PET-OMat-S (machine-learned potential) predicts that Hg5Be2Te7 [R-3m] (remark: without LO-TO splitting) has a highest phonon wavenumber at q = 0 (without LO–TO splitting) of 284 cm^-1.